DFT results

low-density amorphous InGaZnO4 (4.75 g/cm³), O atom (of a hydroxyl; neighbours Zn at 1.91 Å (which has 4 O), In at 2.26 Å (4 O); H at 0.977 Å; 0.98 Å from the defect) at interstitial H (charge -1; as a hydroxyl; nearest metals Zn at 2.3 Å, Ga at 2.3 Å, In at 2.6 Å, In at 2.8 Å and In at 2.8 Å)
functional: DFT-r2SCAN
remark: not checked against measurements; a learned potential made the glass; it may ionize in a larger cell; metals trap two of the electrons, and in HSE06 such forms are almost never as stable as charge +1; includes a lasting rearrangement of the glass; without the cell's charged background, about 0.2 eV higher per unit of positive charge; with the core hole its sign may differ
O 1s binding energy shift in the initial-state approximation, relative to the O mean in the pristine film: -0.53 eV
O 1s BE shift (initial state only, same atom, defective minus pristine): -0.15 eV

indium gallium oxide (amorphous, 2 In per 1 Ga), O atom (bonded to 3 In; to 4 In without the defect; 1.66 Å from the defect) at interstitial H (charge +1; as a hydroxyl; nearest metals Ga at 2.5 Å, Ga at 2.6 Å, In at 2.7 Å, In at 2.8 Å and In at 2.9 Å)
functional: DFT-r2SCAN
remark: not checked against measurements; a learned potential made the glass; without the cell's charged background, about 0.2 eV higher per unit of positive charge; with the core hole its sign may differ
O 1s binding energy shift in the initial-state approximation, relative to the O mean in the pristine film: -0.24 eV
O 1s BE shift (initial state only, same atom, defective minus pristine): -0.22 eV